When the Si_Ga–V_Ga complex in zinc-blende gallium phosphide (charge 0, spin 1, about Cs symmetry, nucleus: P with 3 Ga at 2.33 to 2.35 Å, 3.59 Å from the atom with the most spin) is calculated with r2SCAN on HSE06 geometries (remark: the isotropic part lacks core polarization), the isotropic ³¹P hyperfine coupling constant is 182 MHz and the axial hyperfine parameter b of phosphorus-31 (with A∥ = a + 2b) is 23.8 MHz.